{"formula": "breakdown of HCOOH* into HCO* and OH* on an Mo(321) surface carrying a preadsorbed Br layer of 6.3 atoms per nm²", "case": "1.11 nm² cell", "xc": "optB88-vdW//rev-vdW-DF2", "remark": "the same calculation in rev-vdW-DF2 missed its lab check on clean surfaces' barriers; any barrier to entering the layer is left out", "energy of the transition state relative to the gas-phase reactant [eV]": -0.65}